Within PBE, trigonal Mn2 Sb2 Yb1 (P3̄m1) (under biaxial strain of -3% in the (0001) plane) (remark: doubtful: the average over energy may be far from the value at the Fermi level itself, and can even change the other way) is found to have a density of states N(E) averaged over approximately EF ± 0.2 eV of 0.936 states/eV per atom. Within LDA, orthorhombic Bi3 Rb2 (Fmmm) is found to have a density of states N(E) averaged over approximately EF ± 0.2 eV of 0.331 states/eV per atom. An isolated sheet of Pd1 Se6 Ta2 (in-plane uniaxial ε = -1.6%, ⊥ shortest lattice translation) was studied in PBEsol, where its density of states N(E) averaged over approximately EF ± 0.2 eV equals 0.177 states/eV per atom, its elastic strain energy equals 2.324 meV atom⁻¹ and its uniaxial membrane stress (negative in compression) equals -1.307 N/m. trigonal Nb1 O6 V2 (P3̄m1) (using the NbZr₂O₆ cell parameters) was studied in PBE+U (remark: doubtful: the average over energy may be far from the value at the Fermi level itself, and can even change the other way), where its density of states N(E) averaged over approximately EF ± 0.2 eV equals 0.462 states/eV per atom.